At the transition-state theory on r²SCAN+rVV10 (no better than guessing on published processes) level, the initial uptake of tricarbonyl(trimethylenemethane)ruthenium after the inhibitor acetic acid (100 Pa; a full layer wherever it stays) on wurtzite CoO(0001) with 5.7 bridging OH per nm² (a model of cobalt's native oxide) versus amorphous SiO2 with 4.1 OH per nm² (precursor supplied at 10 Pa) (remark: this method missed its lab check on sticking probabilities; first steps on ideal surfaces, not a film's selectivity; one patch of a glass that a learned potential made; the reference surface relaxed to a lower form; the slab has a lower form; this approach missed its lab check on selectivity; uptake on SiO2 may be too high; uptake on oxidised Co may be too high) shows a log10(rate on oxidised Co / rate on SiO2) at 150 °C of -5.6 and a log10(rate on oxidised Co / rate on SiO2) at 250 °C of -4.3.
According to r²SCAN+rVV10, a Cl atom (in Cl2Si; bonded to Si) of reacted SiCl4 (split into Cl2Si (on Ru) and 2 × Cl (on Al and Ru)) on bare RuAl (110) substrate (surface coverage 1.00 nm⁻²) (remark: other products may be lower) has a Cl–Si bond length of 2.05 Å and a height h above the top non-H atom of the adsorbate-free slab of 4.0 Å.